Calculated properties

Calculations on Sc6Ru7Al16 (Fm-3m, #225) with DFT-r2SCAN yield a ρ_calc of 5.01 g/cc, a decomposition energy (negative if stable) of 11 meV/atom, an atomization energy per atom of 5.05 eV per atom and a density of states at the Fermi energy of 0.59 per eV per atom.
Calculations on Ge2(BO3)I (P321, #150) with r2SCAN+rVV10 yield a ρ_calc of 4.38 g/cc, a decomposition energy (negative if stable) of 135 meV/atom and an atomization energy per atom of 4.95 eV per atom.
In the lab, BaS (Fm-3m) shows a density of 4.25 g/cm³ (cubic, 298 K). With vdW-DF-cx, we obtain for B1 BaS a ρ_calc of 4.41 g/cc and a decomposition energy (negative if stable) of -296 meV/atom.
With DFT-r2SCAN, we obtain for Ni2PdBe2 (I4/mmm, #139) a ρ_calc of 8.02 g/cc, an atomization energy per atom of 4.57 eV per atom and a density of states at the Fermi energy of 0.462 per eV per atom.